Simulation summary

## CsHF (space group C2/m)
vdW-DF3-opt1 results
calculated electronic band gap: 5.58 eV

## AgRbAsCl₆ (space group C2), same cell size and shape as KAgAsCl₆
PBEsol results
calculated electronic band gap: 0.00 eV

## InScF₆ (space group Fm-3m)
QSGW results
calculated electronic band gap: 12.24 eV

## Zr₂N (space group I4₁/amd), (001) biaxial strain, ε = +4.5%
r²SCAN results
calculated electronic band gap: 0.00 eV

## InSc₄SiC₂ (space group P-6m2), same cell size and shape as Sc₄InGeC₂
HSE12s results
calculated electronic band gap: 0.00 eV

## RbTlIn2Se2 (space group P-1)
WC results
calculated electronic band gap: 0.00 eV

## AlAgPdHf (space group F-43m), at 20 GPa
r²SCAN+SOC results
calculated electronic band gap: 0.00 eV

## Cd4MgTe5 (space group Imm2)
PBEsol results
calculated electronic band gap: 0.94 eV

## RhTi₂ (space group I4/mmm), (001) biaxial strain, ε_∥ = -3.6%, ε_⊥ = 0
r²SCAN results
calculated electronic band gap: 0.00 eV
measured: unstrained RhTi2 (phase not stated): band gap = 0 eV (a metal, no gap)

## BaLu2O4 (space group Cmcm)
DD-PBE0 results
calculated electronic band gap: 5.10 eV

## Au2Ag2In3Sn5 (space group Fmm2)
HSE06 results
calculated electronic band gap: 0.00 eV

## BaSiSe₃ (space group C2/m)
r²SCAN results
calculated electronic band gap: 2.57 eV